the aqueous cleavage of the Si-O bond of Si(OSiH3)3-OSiH3 (a cluster model of SiO2) by HF with H3PO4, 3 further explicit waters, etchant at 1 mol/L, its parts already together, associative path
functional: ωB97M-V/SMD//B3LYP-D4
remark: this method missed its lab check
Gibbs free energy of the product complex relative to the separated reactants at 25 °C: 25.0 kJ mol⁻¹